First-principles data

Bi₂RhY(100) surface in No. 129, 9.0 Å thick layer; r²SCAN+SOC; density of states within about 0.2 eV of the Fermi energy 0.464 states/eV per atom
Al₃InP₂As₂ in No. 38, neutral V_As defect (next to 4 Al), relative to the pure elements, supercell of 32 atoms; r2SCAN; E_form 4.74 eV